When sodium chlorate in P213 is calculated with DFT (r2SCAN), the density is 2.53 g/cm³, the energy above competing phases is 121 meV/atom and the cohesive energy is 2.91 eV/atom. In experiments on it, the density is 2.49 g/cm³ (cubic, single crystal, 298 K). We ran PET-MAD, by classical dynamics on Cu1 P1 S4 Zr3 in P2/m (element: Cu, temperature: 600, vacancies: 0) and found that its activation energy of Cu's diffusion in the perfect crystal, in dynamics under a universal potential is 0.24 eV. When brannerite-type magnesium metavanadate is calculated with DFT (r2SCAN), the magnetic moment is 0.00 μB/atom. When Li1 S1 Si1 in P-3m1 is calculated with DFT (r2SCAN), the density is 1.99 g/cm³, the energy above competing phases is 101 meV/atom and the cohesive energy is 3.97 eV/atom. We ran hybrid DFT (HSE06) on 6R-plumbous iodide and found that its theoretical least direct gap is 2.95 eV. As measured, PbI2 (hexagonal, P-3m1) has a band gap of 2.3 eV (300 K, direct). When −1%-strained Si(111) with a mixed 2:1 H/Br termination is calculated with hybrid DFT (HSE06), the ionisation potential is 5.45 eV and the electron affinity is 4.41 eV. We ran r2SCAN+rVV10 on the (110) surface plane of Ba1 Ge2 Ir2 in P21/c and found that its surface energy is 1.11 J/m2. When Au2 Hg1 Th1 in Pmmn is calculated with DFT (r2SCAN), the magnetic moment is 0.00 μB/atom.